Polarization: calculated and measured

LiNbO3-type LiTaO3
- calculated, r2SCAN meta-GGA: 61.4 μC/cm²
- experiment: 50 μC/cm² (spontaneous polarisation, lithium niobate type, maximum value)

Sn2P2S6 (Pc)
- calculated, r2SCAN+rVV10, at 0 K, by one route: 30.3 μC/cm²
- calculated, r2SCAN meta-GGA: 35.2 μC/cm²
- experiment: 15 μC/cm² (spontaneous polarisation, ferroelectric, single crystal, 293 K, optical hysteresis loop)

Ca3Ti2O7 (Cmc21)
- calculated, r2SCAN meta-GGA: 16.5 μC/cm²
- experiment: 8 μC/cm² (spontaneous polarisation, Ruddlesden-Popper)

ferroelectric RbH2PO4
- calculated, r2SCAN meta-GGA: 6.1 μC/cm²
- experiment: 5.6 μC/cm² (spontaneous polarisation, below Curie temperature)

tetragonal PbTiO3 (P4mm)
- calculated, r2SCAN meta-GGA: 117 μC/cm²
- calculated, r2SCAN, at 0 K, by one route: 116.5 μC/cm²
- experiment: 75 μC/cm² (spontaneous polarisation, perovskite, 298 K)

rhombohedral CsGeCl3 (R3m)
- calculated, r2SCAN+rVV10, at 0 K, by one route: 22.4 μC/cm²
- calculated, r2SCAN+rVV10: 22.5 μC/cm²
- experiment: 15 μC/cm² (spontaneous polarisation, perovskite, 298 K, may be a minimum value from hysteresis loops)

KH2AsO4 (Fdd2)
- calculated, r2SCAN+rVV10, at 0 K, by one route: 6.9 μC/cm²
- experiment: 5 μC/cm² (spontaneous polarisation, maximum value, below Curie temperature)

stibiocolumbite (NbSbO4)
- calculated, r2SCAN meta-GGA: 36.9 μC/cm²
- experiment: 15 μC/cm² (spontaneous polarisation, orthorhombic, 293 K)

tetragonal BaTiO3 (P4mm)
- calculated, r2SCAN meta-GGA: 40 μC/cm²
- experiment: 26 μC/cm² (spontaneous polarisation)
- experiment: 27 μC/cm² (spontaneous polarisation)

rhombohedral BiFeO3 (R3c)
- calculated, r2SCAN, at 0 K, by one route: 107.3 μC/cm²
- calculated, r2SCAN+U+rVV10, at 0 K, by one route: 99.1 μC/cm²
- calculated, r2SCAN+U: 104 μC/cm²
- experiment: 100 μC/cm² (spontaneous polarisation, perovskite, R3c, remanent polarisation)

orthorhombic BaTiO3
- calculated, r2SCAN meta-GGA: 43.6 μC/cm²
- experiment: 36 μC/cm² (spontaneous polarisation, orthorhombic perovskite)

Aurivillius-phase SrBi2Ta2O9 (Cmc21)
- calculated, r2SCAN meta-GGA: 38.4 μC/cm²
- experiment: 5.8 μC/cm² (spontaneous polarisation, ceramic, 298 K)
- experiment: 19 μC/cm² (spontaneous polarisation)